formula & case & functional & remark & result \\
\hline
amorphous InGaZnO4 with a low mass density of 4.75 g cm⁻³ & Zn atom (bonded to 4 O; 2.71 Å from the defect) at an O vacancy holding one H (charge -1; as H on metal; the missing O was bonded to 3 In; nearest metals In at 1.6 Å, In at 1.9 Å, In at 2.1 Å, Zn at 3.0 Å and Zn at 3.3 Å) & DFT-r2SCAN & not checked against measurements; a learned potential made the glass; it may ionize in a larger cell; metals trap two of the electrons, and in HSE06 such forms are almost never as stable as charge +1; without the cell's charged background, about 0.2 eV higher per unit of positive charge; with the core hole its sign may differ & Zn 1s XPS binding energy shift (initial-state approximation) referenced to the mean of all Zn sites in the defect-free film -0.29 eV; initial-state Zn 1s core-level binding energy shift relative to the same atom in the defect-free structure -0.67 eV \\
amorphous In-Zn-O with In:Zn = 1:3 & Zn atom (bonded to 4 O; 3.21 Å from the defect) at an O vacancy (charge +2; the missing O was bonded to 4 Zn; nearest metals Zn at 2.4 Å, Zn at 2.5 Å, Zn at 2.5 Å, Zn at 2.6 Å and Zn at 2.8 Å) & DFT-r2SCAN & not checked against measurements; a learned potential made the glass; without the cell's charged background, about 0.2 eV higher per unit of positive charge; with the core hole its sign may differ & Zn 1s XPS binding energy shift (initial-state approximation) referenced to the mean of all Zn sites in the defect-free film 0.39 eV; initial-state Zn 1s core-level binding energy shift relative to the same atom in the defect-free structure 0.09 eV \\
a-In–Ga–Zn–O with cation ratio In:Ga:Zn = 1:3:6 & Zn atom (bonded to 3 O and 1 H; to 4 O without the defect; 1.74 Å from the defect) at an O vacancy holding one H (charge +1; as H on metal; the missing O was bonded to 1 Ga and 3 Zn; nearest metals Zn at 1.8 Å, Zn at 1.9 Å, Zn at 2.3 Å, Ga at 2.8 Å and Zn at 3.3 Å) & DFT-r2SCAN & not checked against measurements; a learned potential made the glass; without the cell's charged background, about 0.2 eV higher per unit of positive charge; with the core hole its sign may differ & Zn 1s XPS binding energy shift (initial-state approximation) referenced to the mean of all Zn sites in the defect-free film 0.34 eV; initial-state Zn 1s core-level binding energy shift relative to the same atom in the defect-free structure 0.45 eV \\
amorphous In-Ga-Zn oxide (In:Ga:Zn = 1:3:2) & Zn atom (bonded to 4 O; 3.32 Å from the defect) at an O vacancy (charge 0; the missing O was bonded to 1 In and 2 Ga; nearest metals Ga at 1.5 Å, Ga at 1.6 Å, In at 2.7 Å, Zn at 3.3 Å and In at 3.5 Å) & DFT-r2SCAN & not checked against measurements; a learned potential made the glass; with the core hole its sign may differ & Zn 1s XPS binding energy shift (initial-state approximation) referenced to the mean of all Zn sites in the defect-free film 0.51 eV; initial-state Zn 1s core-level binding energy shift relative to the same atom in the defect-free structure 0.00 eV \\
a-In–Ga–Zn–O with cation ratio In:Ga:Zn = 5:1:6 & Zn atom (bonded to 4 O; 3.05 Å from the defect) at interstitial H (charge -1; as H on metal; nearest metals Zn at 1.7 Å, Zn at 1.8 Å, Zn at 2.7 Å, Zn at 3.1 Å and Zn at 3.2 Å) & DFT-r2SCAN & not checked against measurements; a learned potential made the glass; usually not the lowest form at this charge; without the cell's charged background, about 0.2 eV higher per unit of positive charge; with the core hole its sign may differ & Zn 1s XPS binding energy shift (initial-state approximation) referenced to the mean of all Zn sites in the defect-free film 0.28 eV; initial-state Zn 1s core-level binding energy shift relative to the same atom in the defect-free structure 0.07 eV \\
amorphous In-Ga-Zn oxide (In:Ga:Zn = 4:2:3) & Zn atom (bonded to 4 O; 2.34 Å from the defect) at interstitial H (charge +1; as a hydroxyl; nearest metals Zn at 2.3 Å, Zn at 2.4 Å, Zn at 2.8 Å, In at 2.9 Å and Zn at 2.9 Å) & DFT-r2SCAN & not checked against measurements; a learned potential made the glass; without the cell's charged background, about 0.2 eV higher per unit of positive charge; with the core hole its sign may differ & Zn 1s XPS binding energy shift (initial-state approximation) referenced to the mean of all Zn sites in the defect-free film -0.16 eV; initial-state Zn 1s core-level binding energy shift relative to the same atom in the defect-free structure -0.12 eV \\
a-In–Ga–Zn–O with cation ratio In:Ga:Zn = 3:1:1 & Zn atom (bonded to 5 O; 2.55 Å from the defect) at interstitial H (charge +1; as a hydroxyl; nearest metals Zn at 2.5 Å, In at 2.7 Å, Zn at 2.7 Å, In at 2.8 Å and Zn at 2.8 Å) & DFT-r2SCAN & not checked against measurements; a learned potential made the glass; without the cell's charged background, about 0.2 eV higher per unit of positive charge; with the core hole its sign may differ & Zn 1s XPS binding energy shift (initial-state approximation) referenced to the mean of all Zn sites in the defect-free film -0.27 eV; initial-state Zn 1s core-level binding energy shift relative to the same atom in the defect-free structure 0.01 eV \\
amorphous In-Zn oxide (In:Zn = 1:1) & Zn atom (bonded to 4 O; 2.69 Å from the defect) at an O vacancy (charge +2; the missing O was bonded to 3 In and 2 Zn; nearest metals In at 2.0 Å, In at 2.4 Å, Zn at 2.5 Å, Zn at 2.7 Å and In at 2.7 Å) & DFT-r2SCAN & not checked against measurements; a learned potential made the glass; without the cell's charged background, about 0.2 eV higher per unit of positive charge; with the core hole its sign may differ & Zn 1s XPS binding energy shift (initial-state approximation) referenced to the mean of all Zn sites in the defect-free film 0.15 eV; initial-state Zn 1s core-level binding energy shift relative to the same atom in the defect-free structure 0.19 eV \\
a-In–Ga–Zn–O with cation ratio In:Ga:Zn = 2:1:1 & Zn atom (neighbours O at 1.92, 1.98, 1.99 and 2.06 Å; nearest metal Zn at 2.71 Å), defect-free, quenched sample 6 & DFT-r2SCAN & not checked against measurements; a learned potential made the glass & Zn 1s XPS binding energy shift (initial-state approximation) referenced to the mean of all Zn sites in the defect-free film -0.02 eV \\